First-principles data

Crystal	Symmetry	System	Theory	Remark	Result
ZnInGaO4	Cmcm, no. 63	N incorporated on the O sublattice, site 8g at 0.24 0.51 0.25, in the growth that favours it most	r²SCAN with HSE06 band edges	-	defect formation energy ΔHD,q (q = +1, EF = EV) 3.73 eV; defect formation energy ΔHD,q (q = 0, EF = EV) 2.90 eV; defect formation energy ΔHD,q (q = -1, EF = EV) 4.27 eV
CsCl-type MgAu	-	(111) slab, terminated by Mg over Au	r2SCAN	-	WF 3.5 eV
Ca6Ag16N	Im-3m, no. 229	(100) slab, terminated by half a plane of Ag over Ca4Ag4N	r2SCAN	-	WF 3.5 eV
ZrFe6Ge4	R-3m	(01-12) surface, ending in Ge over 2 Fe	r2SCAN	-	atom-projected moment m of the Fe atoms closest to the surface 2.92 μ_B
tetragonal antiperovskite Cr3AsN	-	neutral Cr vacancy, site 8h at 0.17 0.67 0, Cr-rich	r2SCAN	-	E_f (unrelaxed) 0.83 eV; total magnetic moment change ΔM 0.2 μ_B
SrCaMgSbAs	Cmc21	Li on Sr's site	HSE06	-	acceptor ionization energy (0/-) 0.05 eV; (0/-) acceptor level below the conduction band 1.51 eV
Cu2HgIn2S5	Cm, no. 8	S vacancy, site 2a at 0.5 0 0.79, in the growth that favours it most	r²SCAN with HSE06 band edges	-	defect formation energy ΔHD,q (q = +2, EF = EV) 1.34 eV; defect formation energy ΔHD,q (q = 0, EF = EV) 1.13 eV; defect formation energy ΔHD,q (q = -1, EF = EV) 2.24 eV
beta-Ga2Se3	-	Mg incorporated on the Ga sublattice, site 4a at 0 0.09 0	r²SCAN with HSE06 band edges	further charges may be stable	emission FWHM at 300 K for electron capture in charge state 0 0.30 eV
Cs3In2Cl9	R-3c, no. 167	neutral Cl vacancy, site 36f at 0.0 0.17 0.41, Cl-rich	r²SCAN+rVV10	-	E_f (unrelaxed) 3.43 eV; total magnetic moment change ΔM 1 μ_B
Zn2Ni3O8	P63mc, no. 186	(10-10) slab, terminated by 2 O over Zn2NiO, from the bulk band edges	HSE06	-	VBM depth below vacuum 8.4 eV
TlLaGeSe4	Pbca	N on Se's site, site 8c at 0.09 0.66 0.7	r²SCAN+rVV10 with HSE06 band edges	-	ZPL energy for electron capture by the 0 charge state 1.76 eV; lattice relaxation energy for electron capture by the 0 charge state 0.73 eV; average phonon energy for electron capture in charge state 0 23 meV; classical electron capture barrier ΔEb (initial charge 0) 0.37 eV; Eem (radiative e⁻ capture, initial charge 0) 1.03 eV; emission FWHM at 300 K for electron capture in charge state 0 0.47 eV
La3YO6	R-3, no. 148	(14-50) slab, terminated by O over LaO, from the bulk band edges	r2SCAN	-	VBM depth below vacuum 4.6 eV